First-principles data

| Compound | System | Method | Remark | Segregation energy E_seg (zero: solute substituting in bulk NiAl, negative: bound) [eV] |
|---|---|---|---|---|
| Cl on the Al sublattice at the Σ9 (221)[11̄0] symmetric tilt GB of CsCl-ordered NiAl | solute on the Al site 0.4 Å away from the interface plane, boundary area of 0.74 nm² per solute atom | r2SCAN | not checked against measurements | -1.56 |